DFT-PBEsol predicts that hexagonal aluminium diboride in P6/mmm has a volumetric mass density of 3.173 g cm⁻³, a ⟨dNN⟩ of 1.948 angstrom, a lattice parameter a of 3.001 angstrom, a c of 3.261 angstrom and an average distance from the Al site to its 12 nearest neighbors of 2.379 angstrom. When it is measured, the density is 3.19 g/cm³ (hexagonal, X-ray) and a = 3.006, c = 3.255 Å.
DFT-PBEsol predicts that LaCuPb in P63mc has a volumetric mass density of 9.288 g cm⁻³, a ⟨dNN⟩ of 2.872 angstrom, a lattice parameter a of 4.678 angstrom, a c of 7.729 angstrom and an average distance from the La site to its 14 nearest neighbors of 3.409 angstrom.
GW (G₀W₀@r2SCAN) predicts that orthorhombic Sr₂Al₂Se₅ in Ima2 has a theoretical bandgap of 1.4 eV.
DFT-r2SCAN gives hexagonal Zn₄GaAlO₇ in P6₃/mmc a directionally averaged hole effective mass (harmonic mean) of 1.072 m0.
PET-OMAD-S (machine-learned potential) gives tetragonal Al₃Sc₂In₂N₇ in I4/mmm (under biaxial strain of +0.75% in the (001) plane) a strain energy of 1.335 meV atom⁻¹ and a ⟨σ∥⟩ (tension positive) of 2.650 GPa.
MACE-MPA-0 (machine-learned potential) gives monoclinic RhCu₄Al₅ in C2/m a formation enthalpy of -0.4 eV/atom.
MACE-MPA-0 (machine-learned potential) gives Sr8RuIrO12 in R-3 a volume of 15 Å³/atom.
DFT-r2SCAN predicts that TlSe-type In₀.₅Ga₀.₅Te in I4/mcm (+2% uniaxial deformation along [100]) has a strain energy of 0.947 meV atom⁻¹ and a uniaxial stress (tension positive) of 0.519 GPa.
DFT-r2SCAN predicts that tetragonal CoMo₂Ni₃GeSi₅ in P4mm has a formation enthalpy of -0.2 eV/atom.
MACE-MPA-0 (machine-learned potential) gives monoclinic SrGe₃Te₄ in Pm a bulk modulus B of 29 GPa.
MVS gives hexagonal RhCo₃ in P6̄m2 (using the FeCo₃ cell parameters) an electronic DOS in a window of about ±0.2 eV centered on the Fermi energy of 0.762 states/eV per atom, an average electron speed at the Fermi level of 4.108 10⁵ m/s, a spin polarization near EF of -62.92 % and a highest spin magnetic moment among all atomic sites of 1.874 Bohr magnetons.
r2SCAN50 gives MgNiSn2O6 in R3 (spins alternating (10-10) planes) a theoretical bandgap of 7.9 eV.
DFT-PBEsol predicts that orthorhombic dimagnesium tricarbide in Pnnm (12 GPa) has a lowest photon energy hν with α ≥ 10 μm⁻¹ of 3.022 eV, an optical reflectivity at a wavelength of 589 nm of 24.02 %, a refractive index n (λ = 589 nm) of 2.923, an extinction coefficient at 589 nm of 0.000, a refractive index n (λ = 193 nm) of 1.633 and an extinction coefficient at 193 nm of 0.825.
DFT-HSE06 predicts that orthorhombic Cu₂CrSe₄ in Ama2 has a highest spin magnetic moment among all atomic sites of 2.561 Bohr magnetons.
r2SCAN+rVV10 gives monoclinic Sn₂Ge₂SeTe₃ in Pm (-1.6% uniaxial deformation along [010]) a strain energy of 1.065 meV atom⁻¹ and a uniaxial stress (tension positive) of -0.711 GPa.
r2SCAN+rVV10 gives Ti2NbMoS8 in Pmm2 (+2% uniaxial strain along [100], other dimensions held) a ⟨dNN⟩ of 2.432 angstrom, a shortest S–X distance (X in the first shell) of 2.417 angstrom and a longest S–X distance (X = first-shell neighbor) of 2.480 angstrom.
DFT (LDA) gives tetragonal TiWCo₄Ag₂ in P4̄m2 an electronic DOS in a window of about ±0.2 eV centered on the Fermi energy of 0.408 states/eV per atom.
DFT (LDA) gives C10H8Cl2CuI2N2 in P-1 a theoretical bandgap of 0.3 eV.
DFT-r2SCAN gives tetragonal Ca₂ScCu₄Ge₃ in P4̄m2 a volumetric mass density of 5.513 g cm⁻³, a ⟨dNN⟩ of 2.588 angstrom, a lattice parameter a of 4.072 angstrom, a c of 10.85 angstrom and an average Cu-site bond length (first coordination sphere) of 2.524 angstrom.
DFT-PBEsol gives cubic Ru₆CoAu in Pm3̄ (remark: doubtful: two programs disagree under PBEsol) an extinction coefficient at 589 nm of 4.717.
rVV10 predicts that C6H14N2 in P21/c (+2.25% biaxial strain in the (001) plane, other dimensions held) has a conduction-band effective mass of 1.33 m0.
MACE-MPA-0 (machine-learned potential) predicts that tetragonal Sn₂CoNi₉ in P4/mmm has a bulk modulus B of 180 GPa.
MACE-MPA-0 (machine-learned potential) predicts that monoclinic CuTa₂W₅ in Pm has a bulk modulus B of 270 GPa.
DFT-PBEsol gives cubic CrPt₂Sn in Fm3̄m (remark: not the ground state) a volumetric mass density of 14.46 g cm⁻³, a ⟨dNN⟩ of 2.755 angstrom, a lattice parameter a of 6.363 angstrom and an average distance from the Pt site to its 8 nearest neighbors of 2.755 angstrom.
WC predicts that CsKNa2Zn4P4 in I4mm has a conduction-band effective mass of 0.11 m0.
r2SCAN+rVV10 predicts that tetragonal Ca₂Li₂STeF₂ in P4mm has a volume of 18 Å³/atom.
MS-B86bl gives tetragonal Hf₅Zn₄Al in P4/mmm a volume of 18 Å³/atom.
DFT-HSE06 predicts that monoclinic SrTiN₂O₈ in C2/c (under biaxial strain of -3.6% in the (100) plane) has a theoretical minimum direct energy gap of 3.829 eV.
rev-vdW-DF2 gives MgGeO3 in P21/m (+1.5% uniaxial strain along [010]) a conduction-band effective mass of 0.37 m0.
BEEF-vdW predicts that orthorhombic IrCu₂Al₄ in Cmmm has a volume of 15 Å³/atom.
rVV10 predicts that triclinic C₂₀H₁₉NO₄ in P1̄ (remark: doubtful) has a directionally averaged hole effective mass (harmonic mean) of 4.681 m0.
rVV10 gives orthorhombic VTe₅ in Cmcm a theoretical bandgap of 0.0 eV.